Calculated properties

compound, case, functional, calculated band gap [eV], experiment
cuprite dicopper oxide, [111] axis strained uniaxially by +3%, HSE06+D3(BJ), 2.04, unstrained Cu2O (Pn-3m): band gap = 2.1 eV (298 K)